The neutral C vacancy (V_C) (next to 2 Nb, 3 Ta and 1 Ti) in Ta₃Nb₂TiC₆ (#2) (supercell size: 24 atoms, reference: pure elements) was studied in PBEsol, where its energy of formation equals 0.49 eV.